Q: What does r²SCAN give for Ti2NbVGe8 (space group C222)?
A: The atomic volume is 15.6 Å³/atom.